Computed values

Mg2C [Fm-3m] by r2SCAN → cell volume per atom 13.2 Å³ per atom
Ca4Mg3Cd [Im-3m] by r2SCAN → density of states within about 0.4 eV of the Fermi energy 0.759 states/eV per atom
cubic CoNi3S4 [P-43m] by PBEsol → D_calc 4.775 g/cm³, average nearest-neighbor distance ⟨d_NN⟩ 2.175 Å, lattice parameter a 5.018 Å, average distance from S to its 4 nearest neighbors 2.176 Å
trigonal Pb2H2O2ClBr [P3m1] by MACE-MPA-0 (machine-learned potential) → K_0 38 GPa
monoclinic Sr2La2LiCuS2Te4 [C2/m], 2 + 2 superlattice by r2SCAN → CBM effective mass 0.51 m_e
tetragonal SrPt2GeSi [P4/nmm] by PET-MAD-S 1.6 (machine-learned potential) → cell volume per atom 19.1 Å³ per atom
trigonal CsRbAgCuTe2 [P3m1], 1 + 1 superlattice by TASK → CBM effective mass 0.16 m_e
tetragonal Rb2MnCl4 [I4/mmm] by PBEsol+DMFT (remark: not the ground state) → calculated bandgap energy 4.67 eV
CaMg2Se3 [P-3m1] by LDA → direction-averaged hole mass m_h (harmonic mean) 0.365 m_e
tetragonal TiFe2Ga [P4/mmm] by r2SCAN-L (remark: doubtful: it includes the strain energy of another functional's geometry) → E_f -0.23 eV per atom
trigonal YLu [P-3m1], 2 + 2 superlattice by PBEsol → Debye temperature from elastic constants 218.6 K
tetragonal ZrNb2Mn [P4/mmm] by r2SCAN → density of states within about 0.4 eV of the Fermi energy 0.851 states/eV per atom
cubic HfFeZn4 [F-43m] by SevenNet-0 (machine-learned potential) → cell volume per atom 15.3 Å³ per atom
tetragonal FeMoCoPt [P4/nmm], 1 + 1 superlattice by LAK → density of states within about 0.4 eV of the Fermi energy 0.640 states/eV per atom, spin polarization ratio near the Fermi energy -23.53 %, largest on-site spin moment 3.239 μB
orthorhombic Ir2Co3Ni3 [Pmm2], 1 + 1 superlattice by TM → total magnetic moment per atom 1.02 μB per atom
monoclinic Co2NiPtCu6 [Pm] by PBEsol → calculated bandgap energy 0.00 eV
trigonal PdNi2 [P-3m1] by AM05 → total magnetic moment per atom 0.58 μB per atom
Ca2LaScCu2Se6 [P-1], 2 + 2 superlattice by PBEsol (remark: doubtful) → CBM effective mass 0.51 m_e
CaMgZn2O2S2 [P3m1], 1 + 1 superlattice by PBEsol → direction-averaged hole mass m_h (harmonic mean) 0.490 m_e
Zn4S2SeTe [P-4m2] by HSE06 → lattice parameter a 4.020 Å, c 11.30 Å, D_calc 4.837 g/cm³, average nearest-neighbor distance ⟨d_NN⟩ 2.424 Å, average distance from Zn to its 4 nearest neighbors 2.460 Å
orthorhombic SrNiRuSiGe [Imm2], 1 + 1 superlattice by TM (remark: doubtful: it includes the strain energy of another functional's geometry) → E_f -0.57 eV per atom
HfTaMn2 [P4/mmm] by PBEsol+DMFT → largest long-lived d-shell local moment in the paramagnetic state 0.286 μB, maximum instantaneous local moment of a d shell 1.843 μB, m*/m_band 1.349
orthorhombic ordered Mo0.5W0.5Ge2 [Cmmm], 1 + 1 superlattice by MS2 → calculated bandgap energy 0.00 eV
trigonal ordered Sr0.5Ca0.5O [P-3m1], 3 + 3 superlattice by r2SCAN → CBM effective mass 0.59 m_e
rhombohedral TiPt4 [R-3m] by r2SCAN → D_calc 17.93 g/cm³, average nearest-neighbor distance ⟨d_NN⟩ 2.717 Å, lattice parameter a 2.792 Å, c 34.06 Å, average distance from Pt to its 12 nearest neighbors 2.804 Å
Hf2TaNbSi2 [Pma2], 2 + 2 superlattice by HSE06 (remark: doubtful: it includes the strain energy of another functional's geometry) → E_f -0.74 eV per atom
tetragonal W8CoNi [P4/m], 1 + 1 superlattice by PET-OMat-S (machine-learned potential) → cell volume per atom 15.3 Å³ per atom
Po2Bi2S, two-dimensional structure, two layers, parallel, Po over Po by HSE06+D3 → lattice parameter a 4.283 Å, average nearest-neighbor distance ⟨d_NN⟩ 3.038 Å, thickness t measured between outermost atomic centres 18.13 Å, vertical separation of the two layer centers 11.02 Å
tetragonal CuRuAl2 [P4/mmm], 2 + 2 superlattice by PBEsol → calculated bandgap energy 0.00 eV
orthorhombic SrCuSi2 [Cmcm] by MACE-MPA-0 (machine-learned potential) → E_f -0.35 eV per atom
orthorhombic Co2ZrSiGe [Cmme], 2 + 2 superlattice by MACE-MPA-0 (machine-learned potential) → K_0 188 GPa
tetragonal UPS [P4/nmm] by HSE06 → density of states within about 0.4 eV of the Fermi energy 0.327 states/eV per atom, spin polarization ratio near the Fermi energy 28.38 %, largest on-site spin moment 1.854 μB [measured: ordered moment 1.6 μB (ZrSiS type, for U)]